First-principles data

tritin tetranitride (Sn3N4) in I-43d, under 15 GPa pressure by PBEsol => directionally averaged hole effective mass (harmonic mean) 0.780 mₑ
KLi7O4 in P-43m by PBEsol => directionally averaged hole effective mass (harmonic mean) 3.288 mₑ
GaAlBN3 in P3m1, at 3 GPa by PBE => directionally averaged hole effective mass (harmonic mean) 0.676 mₑ
lithium zinc phosphide (LiZnP) in F-43m by revPBE => directionally averaged hole effective mass (harmonic mean) 0.222 mₑ, Voigt–Reuss–Hill shear modulus 48.40 GPa, modulus of elasticity (Hill average) 114.7 GPa, C11 120.5 GPa, C12 30.58 GPa
Sn4Se5S3 in P3m1 by optB88-vdW => directionally averaged hole effective mass (harmonic mean) 0.769 mₑ
CdHgZn2S4 in Cm, -2% (100) biaxial strain by PBEsol => directionally averaged hole effective mass (harmonic mean) 0.276 mₑ, energy difference ΔE with respect to the unstrained lattice 6.600 meV/atom, average in-plane stress (σ_xx + σ_yy)/2 (tensile > 0) -2.293 GPa
Mg2HfTiO6 in P4/mmm by LDA (remark: doubtful) => directionally averaged hole effective mass (harmonic mean) 1.700 mₑ
SnGe2SiO8 in Cmm2, +1% (001) biaxial strain by vdW-DF-cx => directionally averaged hole effective mass (harmonic mean) 1.440 mₑ
GaAl2As3 in Imm2, uniaxial strain ∥ [100]: -1.2% by LDA => directionally averaged hole effective mass (harmonic mean) 0.187 mₑ, energy difference ΔE with respect to the unstrained lattice 1.167 meV/atom, σ (uniaxial, tension positive) -1.390 GPa
GeSi9 in I-4 by GLLB-SC => directionally averaged hole effective mass (harmonic mean) 0.228 mₑ
tritantalum pentanitride (Ta3N5) in Cmcm by PBEsol => directionally averaged hole effective mass (harmonic mean) 0.525 mₑ
GeSiO4 in Cmmm, +1% biaxial strain in the (001) plane by LDA => directionally averaged hole effective mass (harmonic mean) 1.289 mₑ, energy difference ΔE with respect to the unstrained lattice 2.446 meV/atom, average in-plane stress (σ_xx + σ_yy)/2 (tensile > 0) 4.507 GPa
ScInO3 in Cm by r2SCAN (remark: doubtful: two programs disagree under PBEsol) => directionally averaged hole effective mass (harmonic mean) 2.414 mₑ
Ge2Bi2SeTe4 in Cm, +1% (001) biaxial strain by r2SCAN => directionally averaged hole effective mass (harmonic mean) 0.117 mₑ
Cs2HgS2O6 in R-3m by BLYP => directionally averaged hole effective mass (harmonic mean) 7.672 mₑ, Voigt–Reuss–Hill shear modulus 11.38 GPa, modulus of elasticity (Hill average) 31.14 GPa, C11 70.35 GPa, C12 51.82 GPa
Zn4CdS5 in I-4m2 by PBEsol => directionally averaged hole effective mass (harmonic mean) 0.348 mₑ
LaLuAl2O6 in P4/mmm, under 4.5 GPa pressure by PBE (remark: doubtful) => directionally averaged hole effective mass (harmonic mean) 0.892 mₑ
Ta2O5 in Pbam by LDA (remark: doubtful) => directionally averaged hole effective mass (harmonic mean) 4.375 mₑ
cinnabar mercury(II) telluride by AM05 => directionally averaged hole effective mass (harmonic mean) 0.639 mₑ; vs measured: HgTe (F-43m): hole mass = 0.5 m_e
WMoTe4 in Pmmn, uniaxial strain ∥ [001]: +0.75% by rVV10 => directionally averaged hole effective mass (harmonic mean) 1.387 mₑ, energy difference ΔE with respect to the unstrained lattice 0.495 meV/atom, σ (uniaxial, tension positive) 0.790 GPa
PbHfO2S in P4/mmm, at 15 GPa by PBE (remark: doubtful) => directionally averaged hole effective mass (harmonic mean) 0.183 mₑ
K2PbSnBr6 in P4/mmm by PBE+D3 => directionally averaged hole effective mass (harmonic mean) 0.088 mₑ
LaBiAl2O6 in P4/mmm by PBE (remark: doubtful) => directionally averaged hole effective mass (harmonic mean) 1.243 mₑ
Ga2SeS in P-6m2, -1.2% (0001) biaxial strain by r2SCAN+rVV10 => directionally averaged hole effective mass (harmonic mean) 0.406 mₑ, energy difference ΔE with respect to the unstrained lattice 3.201 meV/atom, average in-plane stress (σ_xx + σ_yy)/2 (tensile > 0) -1.748 GPa
Ge3Si3N8 in P-6, +1.5% (0001) biaxial strain by MS2 (remark: doubtful) => directionally averaged hole effective mass (harmonic mean) 2.643 mₑ
α-tungstia in P4/nmm, uniaxial ε_[001] = +2.25%, ε_⊥ = 0 by PBEsol (remark: doubtful) => directionally averaged hole effective mass (harmonic mean) 1.640 mₑ
Cd4P6ICl in C2, -0.8% (010) biaxial strain by r2SCAN => directionally averaged hole effective mass (harmonic mean) 0.510 mₑ, energy difference ΔE with respect to the unstrained lattice 0.932 meV/atom, average in-plane stress (σ_xx + σ_yy)/2 (tensile > 0) -0.656 GPa
GeSb2S4 in R3m, -0.5% uniaxial strain along [0001] by rVV10 (remark: doubtful: the gap is so narrow that the bands may be inverted) => directionally averaged hole effective mass (harmonic mean) 0.364 mₑ
W4S5Se3 in P3m1 by LDA => directionally averaged hole effective mass (harmonic mean) 0.743 mₑ
Mg4ZnO5 in R-3m by PBE => directionally averaged hole effective mass (harmonic mean) 1.257 mₑ
PbCaSn2O6 in P4/mmm by LDA (remark: doubtful) => directionally averaged hole effective mass (harmonic mean) 1.674 mₑ
Hf3TiO8 in I-42m by PBEsol => directionally averaged hole effective mass (harmonic mean) 1.540 mₑ